Calculations on interstitial H near the interface of HfO2/SiO2 on Si(001) (model 2) (0.6 Å into the Si from interface 4, the lower (001) face of Si against SiO2, bonded to 1 O at charge +1, bonded to 1 Hf + 1 Si at charge -1) with TASK (remark: one site in one model; its depth differs with its charge; the same calculation in HSE06 missed its lab check) yield an effective correlation energy U (charge 0) of -1.70 eV.
Calculations on the band of the bend of OH bonded to two Al (mixed with the bend of OH bonded to two Al and Ti; the 2nd highest in wavenumber of 3 such; one mode per cell) at the reacting site after the step O-SiMe3* + TiCl4 → O-TiCl3* + SiMe3Cl (earlier: SiMe3(NMe2) binds at O-H and loses NMe2 as HNMe2) on hydroxylated α-Al2O3(0001) with a bridging OH density of 15.3 nm⁻² (1.4 nm² cell) with GGA-PBEsol (remark: such values missed their lab check in r2SCAN+rVV10; the product may have lower forms; less sure, as it couples to atoms that were held) yield a harmonic wavenumber of 818 cm-1.
Calculations on a calcium–phosphorus defect pair (Ca_Ga–P_N) in GaN (in its lowest form at each charge) with HSE (remark: not checked against measurements) yield a change in formation energy at a hydrostatic volume change of -1.5% (charge 0) of 459 meV, a change in formation energy at a hydrostatic volume change of +1.5% (charge 0) of -450 meV, a change in formation energy at +2% biaxial strain in the (001) plane (charge 0) of -1246 meV and a change in formation energy at +1% strain under uniaxial stress along [100] in the most favourable orientation (charge 0) of -220 meV.
Calculations on a lanthanum–tungsten defect pair (La_Zr–W_Hf) in ordered Hf0.5Zr0.5O2 (Pc) (polar orthorhombic phase, Hf and Zr in alternate (001) planes, charge 0, spin 1/2, about C1 symmetry, nucleus: Hf with 7 O at 2.04 to 2.25 Å, 3.84 Å from the atom with the most spin) with r2SCAN on HSE06 geometries (remark: hardly checked against measurements for such a metal; the isotropic part lacks core polarization) yield an isotropic ¹⁷⁷Hf hyperfine coupling a of 4.31 MHz and an axial ¹⁷⁷Hf hyperfine coupling b (A∥ = a + 2b) of 0.45 MHz.
Calculations on a regular Si-Si bond near the interface of SiO2 on relaxed Si0.5Ge0.5(001) (0.7 Å into the Si0.5Ge0.5 from interface 2, total charge +1, reaction: Si-H-Si → Si-Si + H on a nearby anion) with r²SCAN (remark: one path at one site in one model; the products have a lower arrangement; not checked against measurements) yield a reverse barrier of 1.31 eV and a reaction energy (final less initial state) of 0.56 eV.
With LDA, we obtain for anatase TiO2 co-doped with 1 W on Ti and 2 N on O sites per 16 formula units (lowest arrangement found, stress-free) (remark: the same calculation in r2SCAN+rVV10 missed its lab check; these methods wrongly put other TiO2 phases below rutile) an energy relative to the rutile phase of -32.5 meV per formula unit.
With harmonic transition-state theory on rev-vdW-DF2, we obtain for the reaction H2O* + Cl* → HCl* + OH* on Ru(0001) precovered with 5.9 Cl per nm² (1.02 nm² cell) (remark: this method missed its lab check on clean surfaces' barriers) a log10 of the forward rate constant in s⁻¹ (200 °C, per site at unit coverages) of -0.1, a log10 of the forward rate constant in s⁻¹ (300 °C, per site at unit coverages) of 2.2, a log10 of the forward rate constant in s⁻¹ (400 °C, per site at unit coverages) of 3.8 and a log10 of the backward rate constant in s⁻¹ (300 °C, per site at unit coverages) of 12.3.
Calculations on an O atom (bonded to 1 In and 2 Ga; 3.28 Å from the defect) at interstitial H (charge -1; as a hydroxyl; nearest metals Ga at 2.6 Å, Ga at 2.6 Å, Ga at 2.7 Å, Ga at 2.8 Å and Ga at 3.0 Å) in amorphous In-Ga-O with In:Ga = 1:5 with LAK on r2SCAN geometries (remark: such values missed their lab check; a learned potential made the glass; metals trap two of the electrons, and in HSE06 such forms are almost never as stable as charge +1; includes a lasting rearrangement of the glass) yield a quadrupole coupling C_Q of ¹⁷O of 1.42 MHz.
With RPBE on r2SCAN geometries, we obtain for molybdenum diffusing by the vacancy mechanism in AlOs (Pm-3m) (on Al's site, paired with a vacancy of Al) (remark: not checked against measurements; activation energies built on it missed their lab check) a migration barrier (in all three dimensions) of 4.68 eV and a top of the highest hop in which the guest moves (above the lowest guest-vacancy pair) of 4.68 eV.
Calculations on carbon replacing lanthanum (C_La) in A-type La2O3 (net spin 0 μB at charge +1 and 1 μB at charge 0) with DD-r2SCAN (remark: one charge is never the lowest (negative U); from an extrapolated curve; such values missed their lab check) yield a relaxation energy (charge 0, from the geometry of charge +1) of 1.14 eV and a Huang Rhys factor (charge 0, from the geometry of charge +1) of 38.
With HSE06 on r2SCAN geometries, we obtain for Si (Fd-3m) with S on 0.781% of the Si sites (3.9×10²⁰ cm⁻³) (periodic array of neutral dopants, at the undoped r2SCAN lattice, no spin-orbit coupling) (remark: not checked against measurements; its carriers are neither clearly free nor bound) a theoretical gap between the doped cell's filled and empty bands (at the sampled k-points) of 0.157 eV.
Calculations on CdSe (P6_3mc) (wurtzite structure, in tension along [0001], other stresses relaxed) with r²SCAN yield a transverse strain (perpendicular to the load and to [2-1-10], at 15% tensile strain) of -3.4 %, a transverse strain (perpendicular to the load and to [2-1-10], at 16.5% tensile strain) of -3.3 %, a transverse strain (perpendicular to the load and to [2-1-10], at 17.5% tensile strain) of -3.3 %, a transverse strain (perpendicular to the load and to [2-1-10], at 18.1% tensile strain) of -3.1 %, a transverse strain (perpendicular to the load and to [2-1-10], at 18.8% tensile strain) of -3.0 % and a transverse strain (perpendicular to the load and to [2-1-10], at 20% tensile strain) of -2.6 %.